DFT results

When trigonal Sn₃Si₅Ge₄ [P31m, trigonal] is calculated with optB88-vdW (remark: doubtful: it includes the strain energy of another functional's geometry), the formation energy is 0.14 eV/atom.
We ran r²SCAN on BaTe2O6 [Cmcm] and found that its formation energy is -1.68 eV/atom.
When orthorhombic ordered Mg₀.₅Zn₀.₅F₂ [Cmmm, orthorhombic] is calculated with GGA-PBEsol (remark: doubtful: it includes the strain energy of another functional's geometry), the formation energy is -2.90 eV/atom.
We ran LDA on LaYCo2O6 [R32] and found that its formation energy is -2.67 eV/atom.
When spinel zinc aluminum selenide is calculated with r²SCAN (remark: doubtful: it includes the strain energy of another functional's geometry), the formation energy is -0.95 eV/atom.
When brannerite-type cadmium metavanadate is calculated with GGA-PBE (remark: doubtful: it includes the strain energy of another functional's geometry), the formation energy is -2.06 eV/atom.
When orthorhombic ordered CrTa₀.₅Nb₀.₅O₄ [C222, orthorhombic] is calculated with GGA-PBEsol (remark: doubtful: it includes the strain energy of another functional's geometry), the formation energy is -2.42 eV/atom.
When In5PAsSb3 [R3m] is calculated with PBEsol+D3(BJ) (remark: doubtful: it includes the strain energy of another functional's geometry), the formation energy is -0.02 eV/atom.
We ran PW91 on monoclinic TiNbCu₂ [P2/m, monoclinic] (remark: doubtful: it includes the strain energy of another functional's geometry) and found that its formation energy is 0.03 eV/atom.
When AuZnGa [P-62m] is calculated with SevenNet-0 (machine-learned potential), the formation energy is -0.19 eV/atom.
We ran r²SCAN on monoclinic Ni₃CuAuAg₃Sn₄ [P2/m, monoclinic] (remark: doubtful: it includes the strain energy of another functional's geometry) and found that its formation energy is 0.04 eV/atom.
We ran PBE+D3(BJ) on Ga2TeSe [Cm] and found that its formation energy is -0.43 eV/atom.
When trigonal Sc₂InN₃ [P-3m1, trigonal] is calculated with r²SCAN (remark: doubtful: it includes the strain energy of another functional's geometry), the formation energy is -1.44 eV/atom.
When monoclinic ordered W₀.₅Mo₀.₅Se₁.₇₅Te₀.₂₅ [Pm, monoclinic] is calculated with MACE-MPA-0+D3(BJ) (machine-learned potential), the formation energy is -0.59 eV/atom.
We ran SevenNet-0 (machine-learned potential) on hexagonal ordered Si₀.₅Ge₀.₅O₂ [P6₃mc, hexagonal] and found that its formation energy is -2.19 eV/atom.
We ran GGA-PBEsol on monoclinic Co₂NiPtSi₈ [P2/m, monoclinic] (remark: doubtful: it includes the strain energy of another functional's geometry) and found that its formation energy is -0.53 eV/atom.